First-principles data

crystal  symmetry  theory  result
tetragonal thorium gold nitride ThAu3N  P4/nmm, No. 129  r²SCAN  crystallographic density D_x 14.19 g cm⁻³; energy above the convex hull of competing phases 17 meV/atom; cohesive energy 5.04 eV/atom; density of states at the Fermi energy 0.21 per eV per atom
CsTa2Se4  P-6m2  PBE  crystallographic density D_x 6.86 g cm⁻³; cohesive energy 4.92 eV/atom; density of states at the Fermi energy 0.37 per eV per atom